When Ca2Si5N8(110) surface [Cc, No. 9] is calculated with r2SCAN+rVV10, the CBM depth below vacuum (semi-local functional) is 1.79 eV and the semilocal ionization energy is 5.52 eV.